At the optB88-vdW level, Ni₃Ag₃Al₂ (R3m, #160) (at 20 GPa) shows a near-Fermi-level density of states (DOS, window half-width ≈ 0.2 eV) of 0.454 states/eV per atom.
According to LDA, MnCoPtNi (Pmm2, #25) has a near-Fermi-level density of states (DOS, window half-width ≈ 0.2 eV) of 1.402 states/eV per atom, a mean Fermi velocity ⟨vF⟩ of 1.980 10⁵ m/s, a DOS spin polarization near EF of -2.17 % and a max. atomic spin moment ms of 3.051 μB.
According to MACE-MPA-0 (machine-learned potential), CaSrHf₂O₆ (Pmm2, #25) (remark: without LO-TO splitting) has a maximum zone-center phonon frequency (no LO-TO splitting) of 788 cm^-1.
At the MACE-MPA-0 (machine-learned potential) level, perovskite-type LaRh₃B (+1.5% uniaxial strain along [001]) shows a lowest ω_opt(Γ) (< 0 if imaginary) of 93.97 cm^-1.
According to PET-MAD-S 1.6 (machine-learned potential), InAlSb2 (P-4m2) has an elastic stiffness constant C44 of 29.98 GPa, a Poisson's ratio from the Hill-averaged bulk and shear moduli of 0.291, a HV (empirical estimate) of 3.403 GPa, a polycrystalline P-wave velocity of 3.916 km/s, a polycrystalline transverse sound velocity of 2.127 km/s and an elastic-constant Debye temperature TD of 222.3 K.
At the PBE level, Mn₂CoAgSb₂ (R3m, #160) (-1% uniaxial strain along [11-20]) shows a unit-cell parameter a of 4.298 Å, a lattice constant c of 21.65 Å, a volumetric mass density of 7.538 g/cm^3, a nearest-neighbor distance averaged over all atoms of 2.534 Å, a minimum distance from Ag to its nearest neighbors of 2.701 Å and a maximum first-shell bond length around silver of 2.863 Å.
According to PBEsol, PtCuAl₂ (P2₁, #4) (+3.6% shear strain between [100] and [010]) has a theoretical electronic band gap of 0.00 eV.
At the PET-OMat-S (machine-learned potential) level, TaRuRhCo (Pmmm, #47) (-3% uniaxial strain along [010]) (remark: without LO-TO splitting) shows a maximum zone-center phonon frequency (no LO-TO splitting) of 227 cm^-1.
At the RPBE level, Li₃AsO₄ (Pmn2₁, #31) shows a V/N of 11.6 Å3/atom.
According to vdW-DF-cx, a 2D sheet of In₂SeS (remark: doubtful) has a CBM depth below vacuum of 4.72 eV.
According to PBEsol, Zn₂SSe (P3m1, #156) (+3% biaxial strain in the (0001) plane, other dimensions held) has a lowest ω_opt(Γ) (< 0 if imaginary) of 65.32 cm^-1 and an average electronic part of the relative permittivity of 6.705.
At the PBE level, Ni3GeSi2 (Pmm2) shows a maximum first-shell bond length around nickel of 2.726 Å.
According to HSE06@PBE, NaBr (Fm3̄m, #225) (on the lattice of NaCl) has a theoretical direct gap Eg,dir of 6.008 eV. Experimentally, unstrained NaBr (rock-salt, Fm-3m) has a band gap of 7.5 eV (approximate).
At the PBE+U level, KCoV2O7 (P2/c) shows a max. atomic spin moment ms of 0.000 μB.
According to PET-OMAD-S (machine-learned potential), HgCdSe₂ (P3m1, #156) has a G_VRH of 13.35 GPa, a Hill-averaged Young's modulus of 36.82 GPa, an elastic stiffness constant C11 of 69.40 GPa, an elastic stiffness constant C12 of 45.25 GPa, an elastic stiffness constant C13 of 36.39 GPa and an elastic stiffness constant C33 of 80.45 GPa.
At the rVV10 level, Cd₃Sn₂MgO₆ (P4mm, #99) (at 6 GPa) (remark: doubtful: the gap is so narrow that the bands may be crossed or inverted) shows a theoretical electronic band gap of 0.12 eV.